Simulation summary

A lanthanum-on-yttrium substitution in CaYPd5Si2 (space group P4/mmm, tetragonal) (1 of 4 replaced) was studied in r2SCAN+SOC, where its density of states within about 0.4 eV of the Fermi level equals 0.461 states/eV per atom.